First-principles data

According to r2SCAN, the (110) surface of Ta4W4Mo3 (space group C2/m) (8.9 Å film) has a specific surface energy of 3.3 J/m².
At the r2SCAN level, the (001) NdSbTe surface (space group P4/nmm) (slab thickness = 9.2 Å) (remark: doubtful) shows a specific surface energy of 0.4 J/m².
According to HSE06, the (100) surface of Cd2HgTe3 (space group Imm2) (9.2 Å film) has a specific surface energy of 0.2 J/m².
At the HSEsol level, the (001) SnInZr surface (space group Cmcm) (slab thickness = 10.4 Å) (remark: doubtful: it includes the strain energy of another functional's geometry) shows a specific surface energy of 1.3 J/m².
At the PBEsol level, the (11-20) surface of Hg2Zn3Te5 (space group R3m) (6.6 Å film) shows a specific surface energy of 0.3 J/m².
According to HSE06, the (10-11) surface of Zr5C4 (space group R-3m) (5.7 Å film) (remark: doubtful: it includes the strain energy of another functional's geometry) has a specific surface energy of 3.2 J/m².
At the HSE06 level, the (110) Nb₃Ta₈ surface (space group C2/m) (slab thickness = 13.3 Å) (remark: doubtful: it includes the strain energy of another functional's geometry) shows a specific surface energy of 2.7 J/m².
At the r2SCAN+SOC level, the (101) Ta₄GeSi surface (space group P4/mcc) (slab thickness = 5.9 Å) (remark: doubtful: it includes the strain energy of another functional's geometry) shows a specific surface energy of 2.6 J/m².
At the r2SCAN level, the (110) CoIrHfSc surface (space group F4̄3m) (slab thickness = 9.0 Å) shows a specific surface energy of 2.0 J/m².
According to MACE-MPA-0 (machine-learned potential), the (100) Zn₅Ti₂Si surface (space group Pbam) (slab thickness = 5.5 Å) has a specific surface energy of 1.6 J/m².
According to HSE06, the (100) Pd₃Ir surface (space group I4/mmm) (slab thickness = 7.8 Å) (remark: doubtful: it includes the strain energy of another functional's geometry) has a specific surface energy of 1.8 J/m².
According to HSE06, the (110) Pt₄V surface (space group I4/m) (slab thickness = 13.0 Å) (remark: doubtful: it includes the strain energy of another functional's geometry) has a specific surface energy of 2.3 J/m².